crystal, space group, case, experiment, theory, result
Zr3CN2, I4/mmm, "B replacing N (B_N), 1 in every 10 substituted", -, DFT (PBEsol), "length of lattice vector a 3.261 angstrom; c 13.86 angstrom; ⟨dNN⟩ (dopant site, 6-fold coordination) 2.327 angstrom; relative variation of the volume per atom 1.268 %"
PdAs2, C2/c, -, -, HSE06 hybrid DFT, calculated direct band gap 0.909 eV
Ga4Bi3Sb, I4mm, -, -, optB86b-vdW, electronic density of states near the Fermi level (within about 0.4 eV) 0.348 states/eV per atom
2H-zinc monosulfide, -, -, ZnS (phase not stated): formation enthalpy = -48.5 kcal/mol (298 K), r2SCAN meta-GGA, enthalpy of formation -1.0 eV/atom